First-principles data

Pt₂NiMgO₆ [No. 65] was studied in r²SCAN+U, where its modulus of rigidity equals 80.5 GPa and its E-modulus equals 215 GPa.
Al₉Co₃Er₂ [No. 63] was studied in DFT (r2SCAN), where its modulus of rigidity equals 85.9 GPa and its E-modulus equals 209 GPa.